DFT results

DFT (r2SCAN) predicts that AgMg₂La₃ [P4/mmm] has a G of 19.7 GPa, a tensile modulus of 50.8 GPa, a Poisson's ratio (μ) of 0.29, a D_calc of 5.26 g/cm³, a bulk modulus under hydrostatic loading of 39.3 GPa and an A^U of 1.5.